Computed values

zinc-blende SiGe | PBE0-1/3 | calculated minimum direct energy gap 3.833 eV
YWN₃ (No. 161), at a pressure of 5 GPa | hybrid DFT (HSE06) | calculated minimum direct energy gap 2.553 eV
LiAgGa₂Se₃Te (No. 1), in the unit cell of LiAgAl₂Se₃Te | hybrid DFT (HSE06) | calculated minimum direct energy gap 2.202 eV
Au₂Al₂SSe₃ (No. 5) | hybrid DFT (HSE06) | calculated minimum direct energy gap 3.020 eV
Al₄GeHfO₁₀ (No. 38), at a pressure of 10 GPa | hybrid DFT (HSE06) | calculated minimum direct energy gap 6.249 eV
Si2I (R-3m) | r2SCAN+rVV10 | calculated minimum direct energy gap 1.106 eV
GaGe3C3N (Pm), on the lattice of GaSi3C3N | BEEF-vdW | calculated minimum direct energy gap 3.120 eV
ZrSnO4 (Cmmm), at 2 GPa | GW (G₀W₀@PBE) | calculated minimum direct energy gap 3.888 eV